{"compound": "ordered Mg0.5Zn0.5Te0.25S0.75", "space_group": "Cm", "method": "GLLB-SC", "electron band mass [mₑ]": 0.21}
{"compound": "ordered Hg0.2Zn0.8S0.6Se0.4", "space_group": "I-4m2", "method": "DFT (r2SCAN)", "electron band mass [mₑ]": 0.14}
{"compound": "C10H10Cl2HgN6O2", "space_group": "P-1", "method": "HSE06+D3(BJ)", "remark": "doubtful", "electron band mass [mₑ]": 5.91}
{"compound": "SrZnGe2O6", "space_group": "R-3", "method": "hybrid DFT (HSE06)", "electron band mass [mₑ]": 0.38}